Simulation summary

At the optB86b-vdW+U level, zincochromite (zinc chromite) (+2.4% biaxial strain in the (001) plane) (remark: not the ground state; doubtful: it includes the strain energy of another functional's geometry) shows an energy relative to the unstrained cell of 2.739 meV/atom.
According to PBE+D3(BJ), ZrSn4S10 (P-3m1) (+0.8% biaxial strain in the (0001) plane) has a computed smallest direct gap of 1.473 eV.
At the revTPSS level, BaCaOS (R3m) (remark: doubtful: it includes the strain energy of another functional's geometry) shows an energy of formation of -2.32 eV/atom.
According to PET-OMat-S (machine-learned potential), Co₂NiAg (I4/mmm) has a lowest optical phonon at the zone centre (negative if imaginary) of 126.2 cm⁻¹.
According to DFT (PBEsol), ThNi₄Al₈ (I4/mmm) has a density of states within about 0.4 eV of the Fermi level of 0.384 states/eV per atom, a shear modulus (Hill average) of 87.05 GPa, a Young's modulus (Hill average) of 214.9 GPa, an elastic constant C11 of 285.6 GPa, an elastic constant C12 of 67.24 GPa and an elastic constant C13 of 63.69 GPa.
At the DFT (PBE) level, Fe₂CoGa (Fm-3m) (remark: doubtful: it includes the strain energy of another functional's geometry) shows an energy of formation of -0.01 eV/atom.
According to PET-MAD-S 1.6 (machine-learned potential), cobalt digermanide (Cmce) (+0.5% biaxial strain in the (001) plane) has a volume of 14.1 Å³/atom.
According to DFT (PBEsol), Ba₃ZrHf₂O₉ (P4/mmm) (+1% biaxial strain in the (001) plane) (remark: doubtful) has a static permittivity of 57.9.
According to DFT (r2SCAN), δ-Pd₂Al₃ (P-3m1) has a density of states within about 0.2 eV of the Fermi level of 0.214 states/eV per atom.
At the DFT (r2SCAN) level, NbWN₂Br₂ (P-6m2) shows a density of states within about 0.2 eV of the Fermi level of 0.693 states/eV per atom.
According to WC, Pb₅CdTe₆ (C2/m) (remark: doubtful: it includes the strain energy of another functional's geometry) has an energy of formation of -0.38 eV/atom.
According to DFT (PBE), rock-salt MgS (Fm-3m) (+3.6% shear strain between [001] and [110]) has a static permittivity of 16.4. In the lab, unstrained MgS (rock salt, Fm-3m) shows a static permittivity of 11.
According to B3LYP, w-aluminium nitride has a computed band gap of 6.01 eV. In the lab, AlN (P63mc) shows a band gap of 6.2 eV (adamantine, 300 K).
At the PET-MAD-S 1.6 (machine-learned potential) level, In₆GaP₂As₅ (R3m) (remark: without LO-TO splitting) shows a top optical phonon of 322 cm-1.
According to DFT (PBE), Co₂CuAl₂ (R-3m) (-1.2% biaxial strain in the (0001) plane) has a density of states within about 0.2 eV of the Fermi level of 1.109 states/eV per atom, a spin polarisation near the Fermi level of -57.41 %, a largest spin moment on one atom of 1.309 μB and an energy relative to the unstrained cell of 4.105 meV/atom.
At the optB88-vdW level, PtPd₂Co₃Si₃ (Amm2) shows a density of states within about 0.2 eV of the Fermi level of 0.867 states/eV per atom, a spin polarisation near the Fermi level of -35.49 % and a largest spin moment on one atom of 0.421 μB.
According to PET-OMAD-S (machine-learned potential), ordered Mg₀.₅Zn₀.₅Te (P-4m2) has a volume of 30.6 Å³/atom.
According to DFT (r2SCAN), ordered Hf₀.₅Zr₀.₅NbO₄ (Amm2) (+1% biaxial strain in the (001) plane) has a lattice constant a of 3.601 Å, a lattice constant b of 7.199 Å, a lattice constant c of 10.18 Å, a density of 7.343 g/cm³, a mean distance to the nearest neighbour of 2.056 Å and a shortest distance from Hf to its first shell of neighbours of 2.057 Å.
At the RPBE level, Hf₄CrN₅ (I4/m) (remark: doubtful: it includes the strain energy of another functional's geometry) shows an energy of formation of -1.25 eV/atom.
According to DFT (PBEsol), FeCoTe₂ (Imm2) (+1.2% biaxial strain in the (001) plane) has a density of states within about 0.2 eV of the Fermi level of 0.918 states/eV per atom, a spin polarisation near the Fermi level of -7.90 %, a largest spin moment on one atom of 1.673 μB, an energy relative to the unstrained cell of 3.085 meV/atom and a mean in-plane stress, positive in tension of 2.325 GPa.
At the DFT (PBE) level, Ti₆Fe₇Ga₁₆ (I4/mmm) shows a lattice constant a of 8.503 Å and a lattice constant c of 11.78 Å.
At the rSCAN level, GaTa (Cmmm) (+3% uniaxial strain along [010]) shows a volume of 16.6 Å³/atom.
At the r²SCAN+rVV10 level, TiVO₄ (Cmmm) (-3% uniaxial strain along [010]) shows a density of states within about 0.2 eV of the Fermi level of 0.596 states/eV per atom, a spin polarisation near the Fermi level of 100 % and a largest spin moment on one atom of 1.030 μB.
At the DFT (PBE) level, Ge₃SSeTe (Cm) (+4.5% shear strain between [010] and [001]) shows an energy relative to the unstrained cell of 6.785 meV/atom and a shear stress of 1.970 GPa.